Calculated properties

## orthorhombic PtNiGe2(100) surface (Pmn21), 3.6 Å film
optB86b-vdW results
density of states within about 0.2 eV of the Fermi level: 0.418 states/eV per atom

## BaSn5 (P6/mmm), (11-20) surface, 10.7 Å film
r²SCAN+rVV10 results
remark: doubtful
density of states within about 0.2 eV of the Fermi level: 0.388 states/eV per atom

## AuAl, (100) thin film, about 13 Å thick, with Sn for the outermost Al
DFT-PBEsol results
remark: doubtful
density of states within about 0.2 eV of the Fermi level: 0.367 states/eV per atom

## hexagonal ordered Hf0.5Zr0.5(11-20) surface (P-6m2), 11.1 Å film
DFT-PBEsol results
density of states within about 0.2 eV of the Fermi level: 1.002 states/eV per atom

## monoclinic BiTaSe4 (P2/m), two-dimensional crystal, 1 layer
PBE+D3(BJ) results
density of states within about 0.2 eV of the Fermi level: 0.180 states/eV per atom

## orthorhombic ZrNbZn2(010) surface (Amm2), 9.5 Å film
DFT-PBE results
density of states within about 0.2 eV of the Fermi level: 1.048 states/eV per atom

## MgHg2, (001) film, about 14 Å thick (on the ordered crystal's own axes), with Ag for the outermost Hg
DFT-PBEsol results
density of states within about 0.2 eV of the Fermi level: 0.390 states/eV per atom

## orthorhombic copper germanium telluride(100) surface (Imm2), 6.4 Å film
DFT-r2SCAN results
density of states within about 0.2 eV of the Fermi level: 0.740 states/eV per atom

## Au5Ag, (110) thin film, about 8 Å thick ({210} on the underlying cubic axes), with Ni for the outermost Au
DFT-PBEsol results
remark: doubtful
density of states within about 0.2 eV of the Fermi level: 0.905 states/eV per atom
spin polarisation near the Fermi level: -57.98 %

## B2 nickel monoaluminide (Pm-3m)
RPBE results
density of states within about 0.2 eV of the Fermi level: 0.411 states/eV per atom
mean Fermi velocity: 7.377 10⁵ m/s

## Nb (Im-3m), (111) surface, 6.6 Å film
DFT-PBE results
density of states within about 0.2 eV of the Fermi level: 0.973 states/eV per atom

## trigonal Pt3Se4Te2 (P3m1), two-dimensional crystal, 2 layers
PBE+D3(BJ) results
density of states within about 0.2 eV of the Fermi level: 0.298 states/eV per atom

## orthorhombic ScVGe2Si2(010) surface (Amm2), 5.4 Å film
DFT-PBEsol results
density of states within about 0.2 eV of the Fermi level: 0.791 states/eV per atom

## monoclinic Li2CrO3(010) surface (Cc), 12.7 Å film
DFT-PBE results
density of states within about 0.2 eV of the Fermi level: 0.357 states/eV per atom
spin polarisation near the Fermi level: 100 %
largest spin moment on one atom: 2.047 μB

## orthorhombic Ru2NiAl3(010) surface (Cmmm), 12.3 Å film
DFT-PBE results
density of states within about 0.2 eV of the Fermi level: 0.413 states/eV per atom

## hexagonal TiPdGe (P-62m)
DFT-r2SCAN results
density of states within about 0.2 eV of the Fermi level: 0.494 states/eV per atom